Calculated properties

| compound | symmetry | case | method | SCPH lowest static phonon frequency of the superlattice at 300 K with an interatomic potential corrected to the r2SCAN level [cm-1] | SCPH static frequency of the lowest cell-doubling phonon at 300 K with an r2SCAN-corrected MLIP [cm-1] | static frequency of the lowest Γ-point optical phonon at 300 K from SCPH with an r2SCAN-corrected potential [cm-1] | static frequency of the lowest zone-center optical phonon, if polar, at 300 K (SCPH, r2SCAN-corrected potential) [cm-1] | anharmonicity measure σ at 300 K from SCPH with an r2SCAN-corrected potential | V(300 K) from SCPH with an ML potential corrected to r²SCAN [Å³ per atom] |
|---|---|---|---|---|---|---|---|---|---|
| LaSrO2Br | Cmcm | temperature: 300 | self-consistent phonons (a learned potential corrected by r2SCAN, on DFT's structure as the potential relaxed it when warm) | 7 | 11 | 33 | 33 | 0.22 | 23.50 |